First-principles data

the bimolecular gas-phase abstraction step O + SiHCl3 → SiCl3 + OH was studied in ωB97M-V//ωB97X-D3(BJ), where its enthalpy change from reactants to products at 298 K equals -41.5 kJ mol⁻¹, its reaction free energy ΔG at 100 °C and 1 bar equals -52.0 kJ mol⁻¹, its reaction free energy ΔG at 200 °C and 1 bar equals -54.9 kJ mol⁻¹, its reaction free energy ΔG at 300 °C and 1 bar equals -57.7 kJ mol⁻¹ and its reaction free energy ΔG at 400 °C and 1 bar equals -60.4 kJ mol⁻¹.

Within r2SCAN+rVV10//rev-vdW-DF2, the reaction Ru(dmpd)2(g) + 9 H2(g) → Ru(s) + 4 C2H4(g) + 6 CH4(g) (dmpd: 2,4-dimethylpentadienyl) (remark: this method missed its lab check, putting depositions too far uphill) is found to have an electronic energy change of the reaction, ΔE of -5.16 eV, a reaction free energy ΔG(T = 200 °C, pi = 1 bar for each gas) of -5.24 eV, a reaction free energy ΔG(T = 300 °C, pi = 1 bar for each gas) of -5.48 eV and a reaction free energy ΔG(T = 400 °C, pi = 1 bar for each gas) of -5.68 eV.

Within r2SCAN+rVV10, the reaction MoCp2H2 → MoH(C5H5)2* + H* (MoCp2H2 = bis(cyclopentadienyl)dihydridomolybdenum) on amorphous WO3 with 4.1 OH per nm² (a model of tungsten's native oxide) (1.46 nm² cell) (remark: this method missed its lab check on barriers; a higher saddle may lie on the way; an unconfirmed saddle; one patch of a glass that a learned potential made) is found to have an activation energy from the adsorbed state of 1.38 eV and an ETS relative to the separated reactants of 0.03 eV.

[RuF5(OH)]³⁻(aq) (octahedral, one unpaired electron) was studied in ωB97M-V/SMD//B3LYP-D4 with no outer waters, where its lowest Ru–F WBI equals 0.32, its largest Wiberg index of any bond between ruthenium and fluorine equals 0.39 and its Wiberg index for the ruthenium–hydroxide bond equals 0.57.